- CaCdH2O2F2 in Pm: r2SCAN+D3(BJ)-ATM E_f -2.28 eV per atom